KMgSb [P4/nmm] was studied in HSE06@PBE, where its theoretical energy band gap equals 1.95 eV.
Within HSE06@PBE, Sn3S2Se4 [Cm] is found to have a theoretical energy band gap of 1.18 eV.
Within HSEsol, LaYAl2O6 [P4/mmm] is found to have a theoretical energy band gap of 4.52 eV.
CoPdGe2 [P21] (on the lattice of RuPdGe2) was studied in DFT (r2SCAN), where its theoretical energy band gap equals 0.00 eV.